LiNiNbO4 [P4322] by Boltzmann equation in r2SCAN+U (remark: without scattering by spins) => lattice thermal conductivity anisotropy κ$_{max}$/κ$_{min}$ at 300 K (r2SCAN+U, BTE) 1.05, lattice thermal conductivity along the least conductive direction at 300 K (BTE, r2SCAN+U) 4.84 W/mK, average κ$_{lat}$ (r2SCAN+U, 300 K) 4.92 W/mK